formula & symmetry & functional & result \\
\hline
In$_{2}$Zr & Pnma & DFT-r2SCAN & volume 22.4 A^3/atom \\
LaAgIn6 & P4/mmm & DFT-r2SCAN & plasma frequency 4.04 eV; root mean square (RMS) electron velocity on the Fermi surface 7.67 ×10⁵ m/s; λ × ρ$_{0}$ 24.8 ×10⁻¹⁶ Ω m²; minimum plasma frequency 3.15 eV; plasma frequency along the direction where it is highest 4.42 eV; figure of merit ρλ along the optimal transport axis 21.4 ×10⁻¹⁶ Ω m² \\
Na2LiLaCl6 & R3 & r2SCAN+rVV10 & 5d-projected electron count per La site in the occupied bands 1.5; 4f-projected electron count per La site in the occupied bands 0.2; occupied La 4f band centre relative to the VBM -0.52 eV; 3p-projected electron count per Cl site in the occupied bands 5.6; occupied Cl 3p band centre relative to the VBM -0.84 eV \\
HgNa$_{2}$F$_{6}$ & Pnnm & DFT-HSE06 & maximum absolute local magnetic moment on Hg (atomic-sphere integration) 0.60 μB; maximum absolute local magnetic moment on F (atomic-sphere integration) 0.24 μB \\
Y$_{4}$C$_{2}$Te & Cmcm & DFT-r2SCAN & electron population outside the atomic regions per formula unit 0.13 \\
RbMnAsCl6 & P312 & r2SCAN+U+rVV10 shifted to the HSE06 gap & energy at which direct absorption first reaches 1 per micrometre 4.56 eV; calculated absorption onset energy minus bandgap 0.10 eV; energy at which direct absorption first reaches 10 per micrometre 4.63 eV; direct absorption coefficient at 589 nm 0.00 per μm; photovoltaic efficiency limit of a 0.5 μm film from direct optical transitions 0.0 % \\
VAgRb$_{2}$S$_{4}$ & Fddd & r2SCAN+rVV10 & zz component of the Rb electric-field-gradient tensor in its principal axis system 1.65 ×10²¹ V/m²; EFG asymmetry (Rb) 0.09; Rb NQCC (absolute value) 5.32 MHz; Rb NQR frequency ν$_{NQR}$ (highest line) 2.66 MHz; zz component of the Ag electric-field-gradient tensor in its principal axis system -5.58 ×10²¹ V/m²; EFG asymmetry (Ag) 0.22 \\
LaZnAsSe & R-3m & r2SCAN+rVV10 & 5d-projected electron count per La site in the occupied bands 1.9; 4f-projected electron count per La site in the occupied bands 0.2; occupied La 4f band centre relative to the VBM -1.18 eV; 3d-projected electron count per Zn site in the occupied bands 10; occupied Zn 3d band centre relative to the VBM -7.09 eV; 4s-projected electron count per As site in the occupied bands 1.7 \\
Sn$_{2}$Au$_{6}$Sr$_{3}$Si & P$\bar{3}$m1 & DFT-r2SCAN & plasma frequency 3.84 eV; root mean square (RMS) electron velocity on the Fermi surface 6.51 ×10⁵ m/s; λ × ρ$_{0}$ 23.5 ×10⁻¹⁶ Ω m²; minimum plasma frequency 3.62 eV; plasma frequency along the direction where it is highest 3.94 eV; figure of merit ρλ along the optimal transport axis 23.0 ×10⁻¹⁶ Ω m² \\
Ga$_{4}$InPt$_{3}$Ba$_{2}$ & P$\bar{4}$m2 & DFT-r2SCAN & resistivity × MFP, worst axis 33.2 ×10⁻¹⁶ Ω m² \\
IrLiCs$_{2}$Br$_{6}$ & P$\bar{3}$m1 & r2SCAN+rVV10 & energy spacing of the two uppermost valence bands 0.01 eV \\
C$_{9}$H$_{13}$Cl$_{3}$N$_{2}$O & P$\bar{1}$ & r2SCAN+rVV10 shifted to the HSE06 gap & RI (long-wavelength limit) 1.69; ion-clamped dielectric constant 2.86; n at 589 nm 1.73; Δn (long-wavelength limit) 0.328; Δn(589 nm) 0.375; constringence 24 \\
Er3Co11B4 & P6/mmm & DFT-r2SCAN & zz component of the B electric-field-gradient tensor in its principal axis system -0.30 ×10²¹ V/m²; EFG asymmetry (B) 0.00; B NQCC (absolute value) 0.291 MHz; B NQR frequency ν$_{NQR}$ (highest line) 0.145 MHz \\
CoV$_{2}$O$_{6}$·4H$_{2}$O & C2/c & r2SCAN+U & average Bader charge of Co 1.53 e; average Bader charge of V 2.31 e; average Bader charge of O -1.12 e; average Bader charge of H 0.63 e \\
Zn$_{8}$Pt$_{2}$Ir & Immm & DFT-r2SCAN & Fermi-level density of states 0.30 per eV per atom \\
Y$_{6}$O & Pnma & DFT-r2SCAN & d ln M/d ln V 1.35; bulk modulus −V(∂P/∂V) 52.2 GPa \\
FrCaI3 & P63/mmc & r2SCAN+rVV10 & volume 45.3 A^3/atom \\
PtPdTeO$_{6}$ & P$\bar{3}$1c & DFT-HSE06 & calculated E$_{g}$ 2.66 eV \\
SnSrBaO$_{4}$ & Cmcm & DFT-r2SCAN & B/G 1.93; longitudinal wave speed c$_{L}$ 5.67 km s⁻¹; shear-wave speed c$_{s}$ 3.14 km s⁻¹; average sound speed v$_{avg}$ 3.50 km s⁻¹; T$_{Debye}$ 416 K; amorphous limit of the lattice thermal conductivity 1.1 W/m-K \\
PuZnCsCl$_{6}$ & P312 & r2SCAN+rVV10 & electron effective mass in the ab plane 45 m_0 \\
Pb$_{2}$Ag$_{2}$YLa & P3m1 & DFT-HSE06 & calculated E$_{g}$ 0.00 eV \\
C$_{14}$H$_{11}$GdN$_{2}$O$_{11}$ & P$\bar{1}$ & r2SCAN+rVV10 shifted to the HSE06 gap & RI (long-wavelength limit) 1.81; ion-clamped dielectric constant 3.29; n at 589 nm 1.87; Δn (long-wavelength limit) 0.407; Δn(589 nm) 0.470; constringence 17 \\
Zr2Rh3Sn2 & R3m & DFT-r2SCAN & magnetisation μ$_{0M}$ 0.089 T; P(E$_{F}$) 97 % \\
NbKOBr$_{4}$ & C2 & r2SCAN+rVV10 & effective hole mass for density of states calculations 9.5 m_0; effective density of states in the valence band at room temperature 7.4e+20 per cm³; energy spacing of the two uppermost valence bands 0.00 eV \\